Computed values

Formula & Symmetry & Functional & Calculated minimum direct band gap [eV] \\
\hline
Cu$_{2}$Si$_{2}$PN$_{5}$ & Cmc2$_{1}$ & HSE & 3.78 \\